Ca2Sn3O8 (space group C2/m), +2% uniaxial strain along [010] by DFT-PBEsol => theoretical smallest direct gap 2.761 eV